Simulation summary

crystal; symmetry; case; method; remark; result
OH-terminated amorphous Al2O3 (7.2 OH nm⁻²); -; "reaction O-H* + MoCl5 → O-MoCl4* + HCl at a full inhibitor layer of methanethiol (bound by MeSH + OH* → CH3S* + H2O; 4.5 per nm²), less one molecule per cell,, lateral cell area: 1.11 nm²"; HSE06-D3(BJ)//r²SCAN+rVV10; "not checked against measurements; an unconfirmed saddle; one patch of a glass that a learned potential made; the slab has a lower form"; "apparent activation energy relative to the separated reactants 0.27 eV; ΔE‡ (from the adsorbed state) 2.22 eV; ΔE‡ shift of the TS level by the inhibitor (inhibited − uninhibited, best site on each) 1.72 eV"
bare ruthenium(0001); -; (benzene)(1,3-cyclohexadiene)ruthenium adsorbed, 1.01 nm² surface unit cell, gas-phase pressure of 10 Pa; transition-state theory on rev-vdW-DF2//r²SCAN+rVV10; "this method missed its lab check on desorption; crowded by its periodic images; the adsorbed molecule has a nearly broken bond"; log10 of the equilibrium site occupancy (fraction of sites) by the intact molecule at 250 °C, neglecting reactions 0.0
amorphous phase of In-Ga-Zn-O with 3:2:1 cation stoichiometry; -; "O atom (bonded to 3 In and 1 Ga; 3.86 Å from the defect) at interstitial H (charge -1; as H on metal; nearest metals Zn at 1.8 Å, In at 1.9 Å, Ga at 2.9 Å, Zn at 3.1 Å and In at 3.1 Å)"; r2SCAN meta-GGA; "not checked against measurements; a learned potential made the glass; usually not the lowest form at this charge; without the cell's charged background, about 0.2 eV higher per unit of positive charge; with the core hole its sign may differ"; "O 1s BE shift (initial state only) vs. mean O BE of the defect-free film -0.32 eV; initial-state oxygen 1s core-electron binding energy minus that of the same atom without the defect -0.08 eV"
CH3N(C)CH2CNCH3* → CH3N(C)CH2CNCH2* + H* on Ni(111); -; -; rev-vdW-DF2; -; "breaking C-H bond distance at the TS 1.56 angstrom; TS imaginary mode frequency with a frozen slab (absolute value) 1001 cm-1; q_Bader(ads) at the TS -0.78 e; ZPE correction to E_a,fwd -0.19 eV"
gas-phase reaction AlH(CH3)Cl → Al(CH3) + HCl; -; -; CCSD(T)//PBE0-D3(BJ); the same calculation in ωB97M-V missed its lab check on main-group barriers; single-step activation enthalpy at 298 K 298.7 kJ/mol
cleavage of hydrogen from surface-bound HN(CH3)2, with N(CH3)2 and H both staying adsorbed, on θ-CuAl2(001) terminated by aluminum; -; -; r²SCAN+rVV10//rev-vdW-DF2; not checked against measurements; energy change of the surface reaction, each species adsorbed on its own 0.03 eV
amorphous phase of In-Ga-Zn-O with 1:1:4 cation stoichiometry; -; "Zn atom (bonded to 4 O; 3.63 Å from the defect) at an O vacancy holding one H (charge -1; as H on metal; the missing O was bonded to 4 Zn; nearest metals Zn at 1.1 Å, Zn at 1.6 Å, Zn at 2.2 Å, Zn at 3.2 Å and Zn at 3.3 Å)"; r2SCAN meta-GGA; "such values missed their lab check; a learned potential made the glass; metals trap two of the electrons, and in HSE06 such forms are almost never as stable as charge +1; includes a lasting rearrangement of the glass"; "⁶⁷Zn NQCC (C_Q) -20.5 MHz; EFG tensor asymmetry 0.61"
cubic NiAl; Pm-3m; In in solid solution, chemical-potential range limited by precipitation of the pure elements or by vacancies forming spontaneously, without other compounds as competing phases; r2SCAN meta-GGA; "this method missed its lab check; this route is in doubt"; "activation energy for Ni-vacancy-mediated diffusion at equilibrium under Ni-rich conditions, referenced to the most stable site 6.36 eV; activation energy for Al-vacancy-mediated diffusion at equilibrium under Ni-rich conditions, referenced to the most stable site 2.83 eV; activation energy for Ni-vacancy-mediated diffusion at equilibrium under Al-rich conditions, referenced to the most stable site 3.19 eV; activation energy for Al-vacancy-mediated diffusion at equilibrium under Al-rich conditions, referenced to the most stable site 3.88 eV"